Computed values

We ran PBE on orthorhombic intermetallic LiZrNbAu (space group Pmm2) and found that its frequency of the lowest Γ-point optical mode (negative values denote imaginary frequencies) is 30.41 cm-1.
We ran PET-MAD-S 1.6 (machine-learned potential) on trigonal cadmium copper sulfide CdCuS2 (space group P3m1) and found that its frequency of the lowest Γ-point optical mode (negative values denote imaginary frequencies) is 28.32 cm-1.
When tetragonal intermetallic PdCuIn4 (space group I422) is calculated with PET-OMat-S (machine-learned potential), the frequency of the lowest Γ-point optical mode (negative values denote imaginary frequencies) is 62.80 cm-1.
We ran MACE-MPA-0 (machine-learned potential) on B2 HfRu (-2% biaxial strain in the (110) plane) and found that its frequency of the lowest Γ-point optical mode (negative values denote imaginary frequencies) is 143.3 cm-1.
We ran rigid-ion Morse (force field) on rutile O2Sn (space group P42/mnm) (-1.5% uniaxial strain along [001]) and found that its frequency of the lowest Γ-point optical mode (negative values denote imaginary frequencies) is 170.2 cm-1.
When trigonal lithium indium telluride LiInTe2 (space group P3m1) (+2.25% biaxial strain in the (0001) plane, other dimensions held) is calculated with PBE, the frequency of the lowest Γ-point optical mode (negative values denote imaginary frequencies) is 35.30 cm-1.
When wurtzite AlN (space group P63mc) (on the lattice of GaN) is calculated with PET-MAD-S 1.6 (machine-learned potential), the frequency of the lowest Γ-point optical mode (negative values denote imaginary frequencies) is 245.1 cm-1.
When PdNiSi2 (space group Pmn21) is calculated with SevenNet-0 (machine-learned potential) (remark: doubtful: it relaxed to a cell whose proportions differ from the given one's by over 8%), the frequency of the lowest Γ-point optical mode (negative values denote imaginary frequencies) is 82.92 cm-1.
We ran PET-OMat-S (machine-learned potential) on orthorhombic magnesium nickel fluoride MgNiF4 (space group Cmmm) and found that its frequency of the lowest Γ-point optical mode (negative values denote imaginary frequencies) is 47.72 cm-1.
When orthorhombic hafnium oxide HfO2 (space group Pnma) is calculated with PBE, the frequency of the lowest Γ-point optical mode (negative values denote imaginary frequencies) is 15.91 cm-1, the mean high-frequency relative permittivity is 2.995 and the n_avg (long-wavelength limit, mean over directions) is 1.731. Experiment gives HfO2 (phase not stated) an electronic permittivity of 4 (from refractive index squared) and a refractive index of 2.122 (at 589 nm).
We ran PET-OMAD-S (machine-learned potential) on cubic ordered Si0.125Ge0.875 (space group P-43m) and found that its frequency of the lowest Γ-point optical mode (negative values denote imaginary frequencies) is 72.54 cm-1.
When Sr2TiNbO6 (space group P4/mmm) is calculated with MACE-MPA-0 (machine-learned potential), the frequency of the lowest Γ-point optical mode (negative values denote imaginary frequencies) is -71.10 cm-1.
We ran PET-MAD-S 1.6 (machine-learned potential) on trigonal ordered Cd0.5Hg0.5S (space group P3m1) and found that its frequency of the lowest Γ-point optical mode (negative values denote imaginary frequencies) is 29.26 cm-1.
We ran PBE on InAlSb2 (space group P-4m2) (+2.4% uniaxial strain along [001], other dimensions held) and found that its frequency of the lowest Γ-point optical mode (negative values denote imaginary frequencies) is 55.13 cm-1.
We ran PET-OMAD-S+D3(BJ) (machine-learned potential) on hexagonal MoS2Se2W (space group P-6m2) (+1% biaxial strain in the (0001) plane) and found that its frequency of the lowest Γ-point optical mode (negative values denote imaginary frequencies) is 35.53 cm-1.
When hexagonal close-packed Zr is calculated with PET-OMAD-S (machine-learned potential), the frequency of the lowest Γ-point optical mode (negative values denote imaginary frequencies) is 66.94 cm-1.
We ran PBEsol on cubic ordered Mg0.75Zn0.25S (space group Pm-3m) (-0.75% biaxial strain in the (001) plane) (remark: doubtful) and found that its frequency of the lowest Γ-point optical mode (negative values denote imaginary frequencies) is 24.92 cm-1.
We ran PBE on orthorhombic intermetallic AlCu (space group Pmmn) (+2.4% biaxial strain in the (010) plane) and found that its frequency of the lowest Γ-point optical mode (negative values denote imaginary frequencies) is 120.0 cm-1.
When orthorhombic sodium platinum oxide Na2PtO2 (space group Immm) (-1.2% biaxial strain in the (001) plane) is calculated with LDA, the frequency of the lowest Γ-point optical mode (negative values denote imaginary frequencies) is 140.3 cm-1.
When cubic Cu4HN (space group P-43m) (-1.2% biaxial strain in the (001) plane) is calculated with PBEsol, the frequency of the lowest Γ-point optical mode (negative values denote imaginary frequencies) is 65.15 cm-1.
We ran PBE on trigonal ordered ZnS0.5Te0.5 (space group P3m1) (at 0.5 GPa) and found that its frequency of the lowest Γ-point optical mode (negative values denote imaginary frequencies) is 47.14 cm-1.
When C40 CrSi2 (space group P6222) (at 3 GPa) is calculated with PET-OMAD-S (machine-learned potential), the frequency of the lowest Γ-point optical mode (negative values denote imaginary frequencies) is 193.8 cm-1.
We ran rigid-ion Morse (force field) on orthorhombic barium strontium titanium oxide BaSrTi2O6 (space group Amm2) (remark: doubtful) and found that its frequency of the lowest Γ-point optical mode (negative values denote imaginary frequencies) is 117.6 cm-1.
We ran CHGNet 0.3.0 (machine-learned potential) on fluorite-type CoSi2 (space group Fm-3m) and found that its frequency of the lowest Γ-point optical mode (negative values denote imaginary frequencies) is 56.60 cm-1.
When hexagonal ordered W0.5Mo0.5Se2 (space group P-6m2) (+4.5% biaxial strain in the (0001) plane, other dimensions held) is calculated with PBE+D3(BJ), the frequency of the lowest Γ-point optical mode (negative values denote imaginary frequencies) is 22.90 cm-1.
We ran MACE-MPA-0 (machine-learned potential) on trigonal CHfMoN (space group P3m1) and found that its frequency of the lowest Γ-point optical mode (negative values denote imaginary frequencies) is 115.0 cm-1.
When monoclinic AlAs3BIn (space group Cm) is calculated with PET-OMat-S (machine-learned potential), the frequency of the lowest Γ-point optical mode (negative values denote imaginary frequencies) is 69.84 cm-1.
When rhombohedral BiSbSe3 (space group R3m) is calculated with PET-MAD-S 1.6+D3(BJ) (machine-learned potential), the frequency of the lowest Γ-point optical mode (negative values denote imaginary frequencies) is 45.62 cm-1.
When monoclinic intermetallic CoAu2Cu (space group C2/m) is calculated with SevenNet-0 (machine-learned potential), the frequency of the lowest Γ-point optical mode (negative values denote imaginary frequencies) is 60.01 cm-1.
When monoclinic Bi3InSeTe5 (space group Cm) is calculated with PET-OMAD-S (machine-learned potential), the frequency of the lowest Γ-point optical mode (negative values denote imaginary frequencies) is 31.58 cm-1.
We ran MACE-MPA-0 (machine-learned potential) on L12 Fe3Pt (space group Pm-3m) (at 9 GPa) and found that its frequency of the lowest Γ-point optical mode (negative values denote imaginary frequencies) is 141.3 cm-1.
When tetragonal molybdenum arsenide MoAs (space group I41md) (on the lattice of TaAs) is calculated with PBEsol, the frequency of the lowest Γ-point optical mode (negative values denote imaginary frequencies) is 113.5 cm-1.